Calculated properties

Within r2SCAN meta-GGA, Co4Ag4Cu3Ru (space group Cm) (remark: doubtful: the cell and its end members may not have kept one structure) is found to have an energy of mixing from CoAgCu and CoAgRu in the P2/m structure of 5.318 meV/atom.